First-principles data

Fr₂CsI₃Cl₆ [No. 12] by MS0 → electron band mass 1.01 m_0